layered hexagonal (held flat) ZnO with In on 8.33% of the cation sites and compensating vacancies on 4.17% of the cation sites, stress-free, one quasi-random Zn42In4O48 cell by HSE06 on r2SCAN+rVV10 geometries (remark: not checked against measurements) -> total energy difference with respect to the wurtzite phase 85.7 meV per formula unit
layered hexagonal GaN co-doped with 25 cat% Sr and 25 cat% Ti, held flat, fully relaxed, single Ga24Sr12Ti12N48 SQS by r2SCAN+rVV10 (remark: not checked against measurements) -> total energy difference with respect to the wurtzite phase 273.1 meV per formula unit
layered hexagonal polymorph of Al0.67Sc0.33N (kept unbuckled) containing 2.08% zinc in its cation sublattice and 2.08% oxygen in its anion sublattice, fully relaxed, single Al31Sc16ZnN47O SQS by DFT (LDA) (remark: not checked against measurements) -> total energy difference with respect to the wurtzite phase 32.2 meV per formula unit
Be/Ti co-doped rocksalt AlN with 12.5% Be and 12.5% Ti on the cation sites, fully relaxed, single Al36Be6Ti6N48 SQS by DFT-r2SCAN (remark: the same calculation in r2SCAN+rVV10 missed its lab check) -> total energy difference with respect to the wurtzite phase 266.5 meV per formula unit